Computed values

Q: What does r2SCAN with semicore states give for an O atom (bonded to 1 In, 1 Ga and 1 Zn at 1.80 to 2.07 Å) in amorphous InGaZnO4 (defect-free, quenched sample 8) (remark: such values missed their lab check; a learned potential made the glass)?
A: The quadrupole coupling C_Q of ¹⁷O is 5.45 MHz.